Calculated properties

Formula, Symmetry, Case, Functional, Remark, Result
gas-phase dissociative electron attachment e⁻ + AlH(NMe2)2 → Al(NMe2)2⁻ + H, -, -, r2SCAN-D4//ωB97X-D3(BJ), not checked against measurements, thermodynamic energy threshold E_thr at 0 K 2.47 eV
amorphous SiO2 surface bearing 4.1 OH groups per nm², -, "reaction C3H9Si* + H2O → C3H10OSi + H* at a full inhibitor layer of (dimethylamino)trimethylsilane (bound by SiMe3(NMe2) + H* → SiC3H9* + C2H7N; 2.8 per nm²), supercell area of 1.45 nm²", r2SCAN+rVV10, one patch of a glass that a learned potential made; the slab has a lower form, QTAIM charge of the reacting Si atom at the transition state 3.03 e; QTAIM charge of the reacting H atom at the transition state 0.66 e
hydroxylated α-Al2O3(0001) surface with 15.3 bridging OH groups per nm², -, "Cl atom (in Cl5Si2; bonded to Si; accepting an H bond from O; Cl-Si 2.10 Å; one of 2 alike) of the adsorbed product of the step O-H* + Si2Cl6 → O-Si(SiCl3)Cl2* + HCl (SiCl3 = trichlorosilyl), adsorbed at an areal density of 0.73/nm²", r2SCAN ΔSCF on r2SCAN+rVV10 geometries, "its lab check passed, but had no case like this; the product may have lower forms", "Cl 2p3/2 BE (vs. E_vac of the adsorbate-free surface, one-point calibration to experiment) 203.34 eV"
gaseous WF6⁺, -, "doublet, cation of: tungsten hexafluoride", ωB97X-D3(BJ), -, charge on the W atom from Hirshfeld population analysis (HPA) 1.17 e; min. signed Hirshfeld charge on one F atom -0.08 e; most positive fluorine Hirshfeld atomic charge 0.19 e; Hirshfeld ρ_s(W) 0.01; lowest spin population on an individual fluorine atom from Hirshfeld analysis 0.00; maximum Hirshfeld atomic spin population for F 0.98
solid Ru(C4H6)(CO)3 (C4H6 has SMILES C=CC=C), -, "molecular crystal, space group Pnma, 4 formula units per primitive cell, hypothetical packing copied from the Fe analogue", r2SCAN-D4//rev-vdW-DF2, "the same calculation in rev-vdW-DF2 missed its lab check on differences between like compounds; melting and decomposition are ignored; this method overstates metal-organics' vapor pressures, on average over tenfold", log₁₀[p_vap(-50 °C)/Pa] -0.1; log₁₀[p_vap(0 °C)/Pa] 2.7; log₁₀[p_vap(25 °C)/Pa] 3.7; log₁₀[p_vap(50 °C)/Pa] 4.5; temperature at which the vapour pressure of the solid reaches 1 Torr 262 K
clean TiN (100) facet, -, "reaction MoOCl4 → MoOCl3* + Cl* at a full inhibitor layer of butanethiol (bound by BuSH → C4H9S* + ½ H2; 5.6 per nm²), supercell area of 1.78 nm²", r2SCAN+rVV10, "not checked against measurements; from a constrained structure, not a true saddle; its electronic state is in doubt; the adsorbed precursor is ionized, so this holds only at about one per cell; the inhibitors move aside, over an unknown barrier; the reference layer relaxed to a lower form", reaction barrier from the adsorbed state 2.36 eV
substitutional nitrogen impurity (N_O) in amorphous In-Ga-Zn-O of composition In:Ga:Zn = 4:2:3, -, "fourfold O site in the pristine host with Zn at 2.08 Å and In at 2.11, 2.18 and 2.21 Å, E_F = E_C, ½N2 and ½O2 as references", HSE06 (relaxed in HSE06), "a learned potential made the glass; not checked against measurements, and a related check on crystals missed; one site in one model", energy required to form the defect in charge state +1 5.81 eV; energy required to form the defect in charge state 0 4.96 eV; energy required to form the defect in charge state -1 4.26 eV
"Gd-doped m-Hf0.5Zr0.5O2 (P21/c), 6.25 cat% Gd, with 1.56% compensating O vacancies", -, "epitaxially strained to the (111) plane of the polar phase at +3% biaxial strain, in its own lowest-energy orientation, single Hf15Zr15Gd2O63 SQS", DFT-LDA, not checked against measurements, "pseudocubic lattice parameter, shortest axis 4.962 angstrom; intermediate-length cell edge in the pseudocubic setting 5.113 angstrom; long-axis lattice parameter of the pseudocubic cell 5.311 angstrom"
"(0001) face of β-Si3N4, starting from 6.0 F nm⁻² and 6.0 NH nm⁻², following replacement of 1.3 N nm⁻² at a ratio of 3 F per N", -, "removal of one surface atom as SiF4(g), cell area 1.50 nm²", r2SCAN+rVV10, "not checked against measurements; a rebuilt layer, which a real surface needn't reach; an upper bound", "minimum removal energy over the sites sampled, any ligands coming from the surface 3.90 eV"
monoclinic HfO2, P21/c, "Ti on Hf's site, in its lowest form at each charge", HSEsol, not checked against measurements, "Ω_rel at q = 0 -5.2 Å^3; formation energy sensitivity to equibiaxial tensile strain in the (001) plane for the defect with charge 0, ∂E_form/∂ε 115 meV/%; strain coefficient of the formation energy for uniaxial stress along [100], tension positive, charge state q = 0 32 meV/%"
"substrate-free Hf0.5Zr0.5O2 film 5 cation layers thick, cut parallel to the (-111) plane of the monoclinic P21/c crystal", -, "alternating Hf/Zr planes, under -3% in-plane biaxial strain, no adsorbates", one-shot HSE06 on r2SCAN+rVV10 orbitals and geometries, not checked against measurements; the k-mesh can miss a band edge, "electron affinity from the bulk band edge for the surface with the higher vacuum level 2.67 eV; EA (bulk band edge, lower-vacuum-level surface) 2.59 eV"
γ-InSe, -, Ta in an interstitial position, r2SCAN+rVV10 with HSE06 band edges, "a lower state may be missing; spin-orbit coupling matters here, and is left out; less sure for a partly filled d or f shell; a charge may not be stable; an unsure finite-size correction", charge-state transition level (3+/2+) referenced to the VBM 0.25 eV; charge-state transition level (3+/2+) under the CBM 0.91 eV